Computed values

Task: estimate the rev-vdW-DF2 result for star-C4 adsorbed on Rh(211) (star-C4: three bare carbon atoms around a fourth).
Answer: minimum adsorbate–surface C–Rh distance 1.92 Å and maximum C-C bond length within the adsorbate 1.49 Å